Simulation summary

CH adsorbed on Si-terminated MnP-type RhSi(011) (axes b < a < c)
functional: r2SCAN+rVV10//rev-vdW-DF2
remark: the same calculation in rev-vdW-DF2 missed its lab check
E$_{form}$ using CH$_4$ gas and H$_2$ gas as references: 2.06 eV

CH$_3$CC adsorbed on δ-Ni$_2$Si(100) (b < a < c setting) with Ni termination
functional: rev-vdW-DF2
remark: this method missed its lab check
E$_{form}$ using CH$_4$ gas and H$_2$ gas as references: 3.56 eV

CCHC on Si-terminated HfSi(210) (b < c < a setting)
functional: RPBE//rev-vdW-DF2
remark: the same calculation in rev-vdW-DF2 missed its lab check
E$_{form}$ using CH$_4$ gas and H$_2$ gas as references: 5.09 eV

Si vacancy defect near the (001) Si/Si$_3$N$_4$ interface, 9.3 Å into the Si from interface 2, at a site bonded to 4 Si, Fermi level at the VBM of Si, against Si
functional: HISS
remark: one site in one model; a nearby site is lower; a lower state of another sort isn't counted; the defect moves or rebonds away from this site; not checked against measurements
E$_f$ (q = -1): 5.62 eV

BOC(CF3)(CHC(CF3)(O)) adsorbed on Rh(211)
functional: RPBE//rev-vdW-DF2
remark: the same calculation in rev-vdW-DF2 missed its lab check
formation energy relative to BH$_3$(g), H$_2$O(g), CH$_4$(g), HF(g) and H$_2$(g): 9.19 eV

SiHCl$_2$–MoSi$_2$(110) adsorption system (tetragonal substrate, molybdenum/silicon surface termination)
functional: RPBE//rev-vdW-DF2
remark: the same calculation in rev-vdW-DF2 missed its lab check
ΔE$_f$ (vs. HCl(g), SiH$_4$(g), H$_2$(g)): -1.80 eV

SiF on Si-terminated C54-TiSi$_2$(111)
functional: optB88-vdW//rev-vdW-DF2
remark: the same calculation in rev-vdW-DF2 missed its lab check
ΔE$_f$ (vs. HF(g), SiH$_4$(g), H$_2$(g)): -1.09 eV

an interstitial N2 molecule in amorphous In-Ga-Zn oxide (In:Ga:Zn = 4:2:3), at a site beside a void where it rests at charge 0 as an N2 molecule, with N bonded to no metal, and N bonded to no metal, Fermi level at the conduction band minimum, against N2 gas
functional: DFT (r2SCAN)
remark: a learned potential made the glass; not checked against measurements; without dispersion; one site in one model
E$_f$ (q = 0): 0.87 eV

Cl_O in a-InGaZnO$_4$ (cooling rate 3 K/ps), at an O site originally bonded to Ga at 1.85 Å, Zn at 1.96 Å, In at 2.16 Å, In at 2.38 Å, Fermi level at the conduction band minimum, against ½Cl2 and ½O2
functional: HISS
remark: a learned potential made the glass; not checked against measurements; one site in one model
E$_f$ (q = +1): 3.46 eV
E$_f$ (q = -1): 4.31 eV

AlH(N(CH3)3) adsorbed on Al-terminated θ-CuAl2(001)
functional: r2SCAN+rVV10//rev-vdW-DF2
remark: the same calculation in rev-vdW-DF2 missed its lab check
formation energy ΔE$_f$ with respect to solid aluminum and gaseous CH$_4$, NH$_3$ and H$_2$: 1.89 eV

CNH$_2$/IrAl(110) with mixed Al/Ir termination
functional: optB88-vdW//rev-vdW-DF2
remark: the same calculation in rev-vdW-DF2 missed its lab check
ΔE$_f$ (vs. CH$_4$(g), NH$_3$(g), H$_2$(g)): 1.08 eV

F interstitial in amorphous In-Ga-Zn-O (In:Ga:Zn = 1:3:6), at a site where it rests at charge -1 as a fluoride ion, with F bonded to Zn at 2.06 Å, Ga at 2.17 Å, Zn at 2.19 Å, Zn at 2.37 Å, Fermi level at the conduction band minimum, against ½F2
functional: DFT (r2SCAN)
remark: a learned potential made the glass; not checked against measurements; one site in one model
E$_f$ (q = -1): -3.02 eV

Ir adatom on Si-terminated IrSi(011) (b < a < c setting)
functional: RPBE//rev-vdW-DF2
remark: the same calculation in rev-vdW-DF2 missed its lab check
formation energy relative to Ir(s): 1.08 eV

NH2 adsorbed on Mo(110) precovered with 1.1 C6H6 per nm², 1.75 nm² cell
functional: RPBE//rev-vdW-DF2
remark: the same calculation in rev-vdW-DF2 missed its lab check on clean surfaces
E$_{form}$ using NH$_3$ gas and H$_2$ gas as references: -0.66 eV

CH3CH2CH2 adsorbed on Hf/N-terminated HfN(100)
functional: rev-vdW-DF2
remark: this method missed its lab check; the program warned about an electronic state
E$_{form}$ using CH$_4$ gas and H$_2$ gas as references: 1.19 eV

CH$_2$C* on Ru(10$\bar{1}$1)
functional: RPBE//rev-vdW-DF2
remark: the same calculation in rev-vdW-DF2 missed its lab check
E$_{form}$ using CH$_4$ gas and H$_2$ gas as references: 1.93 eV

adsorbed SiHCH$_3$ on Si-terminated TaSi$_2$(10$\bar{1}$2)
functional: r2SCAN+rVV10//rev-vdW-DF2
remark: the same calculation in rev-vdW-DF2 missed its lab check; the surface itself rearranges
ΔE$_f$ (vs. CH$_4$(g), SiH$_4$(g), H$_2$(g)): -0.80 eV

WO(CH$_3$)F$_3$* on W(110)
functional: rev-vdW-DF2
remark: this method missed its lab check; some starts fell apart, so it may be short-lived
E$_{form}$ (ref. W(s), CH$_4$(g), HF(g), H$_2$O(g), H$_2$(g)): -3.70 eV

N on O's site in amorphous In-Ga-Zn oxide (In:Ga:Zn = 1:3:2), at an O site originally bonded to Ga at 1.84 Å, Zn at 1.88 Å, In at 2.22 Å, Fermi level at the conduction band minimum, against ½N2 and ½O2
functional: DFT (r2SCAN)
remark: a learned potential made the glass; not checked against measurements, and a related check on crystals missed; a single hole may be bound too weakly; one site in one model
E$_f$ (q = 0): 4.38 eV

CH$_3$CHCH/RuSi(110) (CsCl-type, Ru/Si-terminated)
functional: rev-vdW-DF2
remark: this method missed its lab check
E$_{form}$ using CH$_4$ gas and H$_2$ gas as references: 2.35 eV

interstitial oxygen near the interface between amorphous Al$_2$O$_3$ and the underlying amorphous InGaZnO$_4$, 2.3 Å into the amorphous Al2O3 from interface 1, bonded to 1 Al + 1 In + 1 O at charge +1, bonded to 2 Al + 1 In at charge -2, Fermi level at the VBM of amorphous InGaZnO4, against O2 molecules
functional: HISS
remark: one site in one model; includes a wider rearrangement of the stack; the defect moves or rebonds away from this site; not converged with the cell's size; not checked against measurements
E$_f$ (q = -1): 3.37 eV

CHCC on CoSi$_2$(111) with Si termination and an O precoverage of 8.1 per nm², 1.12 nm² cell
functional: optB88-vdW//rev-vdW-DF2
remark: the same calculation in rev-vdW-DF2 missed its lab check on clean surfaces; the surface itself rearranges; the layer rearranges into a lower form than its reference; an adsorbed state may be short-lived; the layer has a lower arrangement that the search missed; the search may have missed a lower arrangement of the layer; may include a further rebuilding of the surface
E$_{form}$ using CH$_4$ gas and H$_2$ gas as references: 3.81 eV
change in adsorbate binding energy from the clean surface (positive = weakened, negative = strengthened): -1.36 eV

OCFO* on Cu(111)
functional: r2SCAN+rVV10//rev-vdW-DF2
remark: the same calculation in rev-vdW-DF2 missed its lab check
formation energy w.r.t. H$_2$O(g) + CH$_4$(g) + HF(g) + H$_2$(g): 1.75 eV

O vacancy in the vicinity of the a-In$_3$GaZn$_2$O$_8$/a-HfO$_2$ interface, 6.6 Å into the amorphous In3GaZn2O8 from interface 2, at a site bonded to 1 Ga + 1 In + 1 Zn, Fermi level at the VBM of amorphous In3GaZn2O8, against O2 molecules
functional: DFT (r2SCAN)
remark: one site in one model; the defect moves or rebonds away from this site; a nearby site is lower; a lower state of another sort isn't counted; not checked against measurements
E$_f$ (q = +1): 3.19 eV